First-principles data

[r2SCAN+rVV10] GaN(10-10) surface without adsorbates, neutral Ca atom on Ga's site, surface supercell of 1.32 nm²: mean length of the Ca atom's bonds to the host (in the second atomic layer) = 2.25 Å, mean length of the Ca atom's bonds to the host (in the third atomic layer) = 2.40 Å, mean length of the Ca atom's bonds to the host (in the fourth atomic layer) = 2.23 Å, mean length of the Ca atom's bonds to the host (in the sixth atomic layer) = 2.39 Å